Calculations on the aqueous cleavage of the Si-O bond of SiF-O at a corner of the prism Si6O9, on the edge between its two triangles, whose other corners bear H (a cluster model of SiO2) by F⁻ (1 M etchant, 3 more waters treated explicitly, associative channel) with ωB97M-V/SMD//B3LYP-D4 (remark: this method missed its lab check) yield a relative Gibbs energy of the post-reaction complex (25 °C, separated reactants as zero) of -7.4 kJ mol⁻¹. With RPBE//r²SCAN+rVV10, we obtain for the reaction O-H* + GaI3 → O-GaI2* + HI (first ligand exchange) on hydroxylated β-Ga₂O₃(010) surface (5.8 terminal OH nm⁻², 5.8 bridging OH nm⁻²) (1.37 nm² slab cell) (remark: r2SCAN+rVV10 missed its lab check on barriers; a lower path may exist) a barrier height referenced to the adsorbed state of 1.58 eV, a ΔETS with reactants at infinite separation as reference of 1.92 eV, a barrier for the back reaction of the adsorbed products of 1.23 eV and an overall energy barrier including desorption (largest rise from any state to a later one) of 1.92 eV. With r²SCAN + Kubo-Greenwood on PBEsol geometries, we obtain for amorphous Co65W35 (melt-quenched, begun with parallel moments, atoms at rest, two spin channels in parallel) (remark: the same calculation in PBEsol missed its lab check on glasses; spin mixing could raise it; not fully relaxed; this functional tends to overestimate metals' moments; a learned potential made the glass) a residual resistivity ρ0 of 147 micro-ohm cm. Calculations on Cu on Ge's site in diamond-cubic Ge (Fd-3m) (at the measured lattice, charge -2, spin 1/2, about Cs symmetry, nucleus: Cu with 4 Ge at 2.30 to 2.35 Å, part of the defect, 2.35 Å from the atom with the most spin) with PBEsol on HSE06 geometries (remark: transition-metal guests' couplings missed their lab check; probably depends on the cell's size; sensitive to the k-mesh; rough, as it's sensitive to the k-mesh; the orbital term is left out, and may be large) yield a dipolar ⁶³Cu hyperfine coupling A_dip (A∥ = A_iso + 2A_dip) of 35.8 MHz. With RPBE//r²SCAN+rVV10, we obtain for the reaction AlMe2* → AlMe* + Me* (further dissociation; following AlMe3 → AlMe2* + Me*; the grafted Al is bonded to two Si of the surface) on Si(100) p(2×2) with buckled dimers and no adsorbates (periodic cell with a 1.18 nm² cross section) (remark: not checked against measurements) an activation energy Ea of 0.64 eV and a reverse activation energy of 1.29 eV. With DFT-HSE06, we obtain for Ni substituting for Al in α-alumina (spin state with total moment 0 μB for defect charge +1 and 1 μB for defect charge 0) (remark: such barriers missed their lab check, and real ones can be far lower) a classical activation energy for hole capture at charge 0, from the CC diagram of 0.03 eV and an Eb (Marcus), hole capture, q = 0 of 0.02 eV. With r²SCAN+rVV10, we obtain for a Cl atom (bonded to 4 Cu of the surface) of the adsorbed product of the step SiH2Cl2 → SiH2Cl* + Cl* on clean Cu(100) surface (0.99 nm⁻² coverage) (remark: the product may have lower forms) a minimum adsorbate–substrate bond length d(Cl–Cu) of 2.42 Å, a Cl-Cu bond length to surface (max) of 2.48 Å and a z − z(top heavy atom of the adsorbate-free surface) of 1.7 Å. With HSE06 on r²SCAN geometries, we obtain for an O atom (bonded to 3 In and 1 Ga; 3.57 Å from the defect) at two interstitial H from a split H2 (charge 0; as one H on metal and a hydroxyl; the metals nearest to either H are In at 1.7 Å, Ga at 2.5 Å, In at 2.7 Å, In at 2.8 Å and In at 3.0 Å) in amorphous In-Ga oxide (In:Ga = 2:1) (remark: such values missed their lab check; a learned potential made the glass) a ¹⁷O NMR quadrupolar coupling parameter C_Q of -3.60 MHz. With DFT-PBEsol, we obtain for a foreign Si atom on the (111) crystal face of aluminum (Fm-3m) (Si substituting for a surface-layer Al atom at the foot of the close-packed B-type step (triangular microfacet) on unreconstructed vicinal (332), terrace width 13.1 Å, one Si per 8.5 Å of step) a height h above the ideal (unrelaxed) step edge of -2.33 Å, a lateral distance from the unrelaxed step edge (positive towards the lower terrace) of 0.89 Å and a d_min(Si-Al) of 2.76 Å. With HSE06 ΔSCF on r²SCAN geometries, we obtain for C substituting for O neighboring Mo substituting for In in cubic indium oxide (charge +3, on the In site with 6 O at 2.18 Å, atom: Mo with 1 C at 1.82 Å and 5 O at 2.02 to 2.13 Å, part of the defect) (remark: such values missed their lab check, which had only other elements) a Mo 3d core-level binding energy shift relative to substitutional Mo on the In site in charge state +3 of -2.73 eV. With HSE06 ΔSCF on r²SCAN geometries, we obtain for Hf substituting for Si neighboring a N monovacancy in β-silicon nitride (charge -3, on the N site with 3 Si at 1.73 to 1.74 Å, atom: Si with 3 N at 1.82 to 1.84 Å, 1.6 Å from the defect) (remark: such values missed their lab check; the frozen core may make Si's shifts 10 to 20% too large) an EB(Si 2p) − EB(Si 2p, perfect crystal) of -3.39 eV. Calculations on the 14 O atoms (those within 4 Å of the defect) at an O vacancy (charge +2; the missing O was bonded to 4 Zn; nearest metals Zn at 2.2 Å, Zn at 2.6 Å, Zn at 2.8 Å, Ga at 3.1 Å and Zn at 3.3 Å) in amorphous Ga-Zn mixed oxide with a molar Ga-to-Zn ratio of 1:2 with DFT-r2SCAN (remark: not checked against measurements; a learned potential made the glass; includes a lasting rearrangement of the glass; without the cell's charged background, about 0.2 eV higher per unit of positive charge) yield an initial-state contribution to the mean oxygen 1s binding-energy shift from the same atoms in the absence of the defect of 0.09 eV.